Calculated properties

monoclinic Ca2LaInSe4 in P2/m by r2SCAN meta-GGA => formation energy -1.87 eV/atom
monoclinic Ni5Cu6 in C2/m by r2SCAN meta-GGA => formation energy 0.05 eV/atom
monoclinic ordered ZnS0.25Se0.75 in Cm by DFT (PBEsol) => formation energy -0.70 eV/atom
orthorhombic CoPt3Ni2 in Cmmm by PET-OMat-S (machine-learned potential) => formation energy -0.10 eV/atom
monoclinic Sb6STe8 in Cm, 2D slab, 1 layer by rVV10 => formation energy -0.05 eV/atom
hexagonal Ca3CuIn3Si2 in P-62m by DFT (PBEsol) => formation energy -0.43 eV/atom
hexagonal PtPd5 in P-6m2 by HSE06 hybrid DFT (remark: doubtful: it includes the strain energy of another functional's geometry) => formation energy 0.03 eV/atom
trigonal Zr3Ti3FeSe2 in P31m by r2SCAN+rVV10 => formation energy -0.68 eV/atom
hexagonal Nb3Ru3GeSi2 in P-62m by r2SCAN meta-GGA => formation energy -0.60 eV/atom
wurtzite-derived orthorhombic ZnSnN2 in Pna2_1 by PET-OMat-S (machine-learned potential) => formation energy -0.02 eV/atom
rhombohedral Pt2PdNi5 in R3m by DFT (PBEsol) => formation energy 0.03 eV/atom
Ni4AgS8 in F-43m by PET-OMat-S (machine-learned potential) => formation energy -0.23 eV/atom
monoclinic Au7CdInGa2 in C2 by DFT-LDA (remark: doubtful: it includes the strain energy of another functional's geometry) => formation energy -0.15 eV/atom
rhombohedral ordered Ta0.25Nb0.75S2 in R3m by PET-OMat-S (machine-learned potential) (remark: doubtful: it includes the strain energy of another functional's geometry) => formation energy -1.02 eV/atom
orthorhombic Y3ScBiTe3 in Amm2 by DFT-LDA => formation energy -1.30 eV/atom
orthorhombic Na2SnI3Cl in Amm2 by HSE06 hybrid DFT => formation energy -1.19 eV/atom